Simulation summary

diamond (C), H_i, in the lowest form on its migration path; r²SCAN (remark: this method missed its lab check); charge-state +1 relaxation volume, Fermi level pinned to the valence band edge 4.1 Å^3; relaxation volume for q = +1, EF at the CBM 4.9 Å^3
body-centered cubic Mo, B_i, in the lowest form on its migration path; r²SCAN (remark: the same calculation in PBEsol missed its lab check); Ω_rel 9.8 Å^3
β-Si3N4, B_Si-B_Si, in its lowest form at each charge; DD-r2SCAN (remark: not checked against measurements); charge-state -1 relaxation volume, Fermi level pinned to the valence band edge -12.9 Å^3; relaxation volume for q = -1, EF at the CBM -15.1 Å^3
beta-Ga2O3 in No. 12, As_Ga, in its lowest form at each charge; DD-r2SCAN (remark: not checked against measurements); relaxation volume of the defect with charge 0 9.3 Å^3; formation energy sensitivity to equibiaxial tensile strain in the (001) plane for the defect with charge 0, ∂E_form/∂ε -165 meV/%; formation energy change per unit tensile strain under [100] uniaxial stress, defect charge 0 -51 meV/%
NbSi2 in P6222, interstitial P; r²SCAN; relaxation volume V_rel calculated with a supercell of 243 lattice sites 15.6 Å^3; minimum interatomic distance between the defect atom and Si 2.24 angstrom; QTAIM charge of the P defect atom -2.12 e
3C-SiC in F-43m, Cl on C's site, in its lowest form at each charge; DD-r2SCAN (remark: not checked against measurements); charge-state +3 relaxation volume, Fermi level pinned to the valence band edge 10.4 Å^3; relaxation volume for q = +3, EF at the CBM 9.5 Å^3; biaxial strain coefficient of the formation energy ((001) plane, tensile strain positive) in charge state +3, Fermi energy at the valence-band maximum -205 meV/%; dE^f/dε under [110] uniaxial tension, charge state +3, EF = EV -109 meV/%
alpha-quartz SiO2, Ga_Si, in its lowest form at each charge; DD-r2SCAN (remark: not checked against measurements); relaxation volume of the defect with charge 0 9.8 Å^3
hexagonal GaN, Si_Ga, in its lowest form at each charge; DD-r2SCAN (remark: not checked against measurements); charge-state +1 relaxation volume, Fermi level pinned to the valence band edge -5.0 Å^3; relaxation volume for q = +1, EF at the CBM 1.1 Å^3; biaxial strain coefficient of the formation energy ((001) plane, tensile strain positive) in charge state +1, Fermi energy at the valence-band maximum 70 meV/%; dE^f/dε under [100] uniaxial tension, charge state +1, EF = EV 23 meV/%
bcc W, Nb_W; RPBE (remark: the same calculation in PBEsol missed its lab check); Ω_rel 1.6 Å^3; formation energy sensitivity to equibiaxial tensile strain in the (110) plane, ∂E_form/∂ε -35 meV/%; strain derivative of the defect formation energy under uniaxial tension along [100] -13 meV/%
HfO2 in No. 29, Mg_Hf-Si_Hf, in its lowest form at each charge; HSE06 (remark: not checked against measurements); charge-state -2 relaxation volume, Fermi level pinned to the valence band edge -1.7 Å^3; relaxation volume for q = -2, EF at the CBM -4.6 Å^3; biaxial strain coefficient of the formation energy ((001) plane, tensile strain positive) in charge state -2, Fermi energy at the valence-band maximum 112 meV/%; dE^f/dε under [100] uniaxial tension, charge state -2, EF = EV 39 meV/%
ordered Hf0.5Zr0.5O2 in No. 7, H_i, an ordered alloy, in its lowest form at each charge; DD-r2SCAN (remark: not checked against measurements); charge-state +1 relaxation volume, Fermi level pinned to the valence band edge 1.6 Å^3; relaxation volume for q = +1, EF at the CBM 3.8 Å^3; biaxial strain coefficient of the formation energy ((001) plane, tensile strain positive) in charge state +1, Fermi energy at the valence-band maximum -27 meV/%; dE^f/dε under [100] uniaxial tension, charge state +1, EF = EV -34 meV/%
hafnon (HfSiO4), F_i, in the lowest form on its migration path; r²SCAN (remark: a rival form or path lies close; not checked against measurements); charge-state +1 relaxation volume, Fermi level pinned to the valence band edge 8.4 Å^3; relaxation volume for q = +1, EF at the CBM 12.3 Å^3
anatase TiO2, Ge_i, in the lowest form on its migration path; r²SCAN (remark: not checked against measurements); charge-state +4 relaxation volume, Fermi level pinned to the valence band edge 16.7 Å^3; relaxation volume for q = +4, EF at the CBM 14.5 Å^3
alpha-Ti in P63/mmc, Be on Ti's site; r²SCAN (remark: the same calculation in PBEsol missed its lab check); Ω_rel -8.3 Å^3; formation energy sensitivity to equibiaxial tensile strain in the (001) plane, ∂E_form/∂ε 75 meV/%; strain derivative of the defect formation energy under uniaxial tension along [100] 23 meV/%
zinc blende GaAs in No. 216, Ge_Ga-Va_Ga, in the lowest form on its migration path; r²SCAN (remark: this method missed its lab check); charge-state -2 relaxation volume, Fermi level pinned to the valence band edge -14.4 Å^3; relaxation volume for q = -2, EF at the CBM -49.9 Å^3
Pt in Fm-3m, O migration by the interstitial mechanism, at the highest saddle for diffusion in three dimensions, O next to 4 Pt; r²SCAN (remark: run without spin, though r2SCAN would give the crystal moments; rough, from a coarse k-mesh); Ω_rel 14.0 Å^3